DFT results

1. UWN4 (space group P4/mmm), +0.5% biaxial strain in the (001) plane: r2SCAN D(E) averaged from about 0.2 eV below to about 0.2 eV above EF 0.299 states/eV per atom, strain energy 1.204 meV per atom, average in-plane stress (tensile positive) 3.418 GPa
2. Ta2GaGe (space group P63/mmc): SOGGA D(E) averaged from about 0.2 eV below to about 0.2 eV above EF 0.487 states/eV per atom
3. LuGe3 (space group Cmcm): GAM (remark: doubtful: it relaxed to a cell whose proportions differ from the given one's by over 8%) D(E) averaged from about 0.2 eV below to about 0.2 eV above EF 0.366 states/eV per atom
4. Pb2HgSnS4 (space group Pmm2): LDA D(E) averaged from about 0.2 eV below to about 0.2 eV above EF 0.123 states/eV per atom
5. InBi (indium bismuthide) (space group P-6m2), uniaxial strain ∥ [0001]: -1%: LDA (remark: doubtful: the k-mesh, or the interpolation on it, may be too coarse) D(E) averaged from about 0.2 eV below to about 0.2 eV above EF 0.555 states/eV per atom
6. Ir3Ni3Cd2 (space group Pmmm): r2SCAN D(E) averaged from about 0.2 eV below to about 0.2 eV above EF 1.093 states/eV per atom, spin polarisation in the vicinity of the Fermi level -20.64 %, Voigt–Reuss–Hill shear modulus 63.25 GPa, Hill Young's modulus EH 170.9 GPa, maximum local spin moment 0.636 μB, ν (Hill average) 0.351
7. Co3Cu3Bi2 (space group Amm2): PBEsol D(E) averaged from about 0.2 eV below to about 0.2 eV above EF 1.091 states/eV per atom, spin polarisation in the vicinity of the Fermi level -63.08 %, maximum local spin moment 1.440 μB
8. Mn2RuAuSb2 (space group P-4m2), +2% uniaxial strain along [110]: PBEsol+SOC D(E) averaged from about 0.2 eV below to about 0.2 eV above EF 0.502 states/eV per atom, maximum local spin moment 3.574 μB, max. abs. orbital moment on a single atom 0.066 μB
9. TiSb3P (space group Pm), +1% uniaxial strain along [010]: r2SCAN D(E) averaged from about 0.2 eV below to about 0.2 eV above EF 0.596 states/eV per atom, strain energy 0.812 meV per atom, uniaxial stress (+ tensile, − compressive) 0.812 GPa
10. Pd3Si (space group Pm-3m): HSE06 D(E) averaged from about 0.2 eV below to about 0.2 eV above EF 0.230 states/eV per atom, mean carrier speed at the Fermi energy 2.941 10⁵ m/s, Voigt–Reuss–Hill shear modulus 69.95 GPa, Hill Young's modulus EH 187.3 GPa, single-crystal elastic constant C11 264.2 GPa, single-crystal elastic constant C12 159.2 GPa
11. ordered Si2.5Sn1.5C (space group Cm), +2% strain along the [010] axis, no transverse cell relaxation: BEEF-vdW D(E) averaged from about 0.2 eV below to about 0.2 eV above EF 0.219 states/eV per atom
12. CaRh5 (space group P6/mmm): PBEsol+SOC D(E) averaged from about 0.2 eV below to about 0.2 eV above EF 1.461 states/eV per atom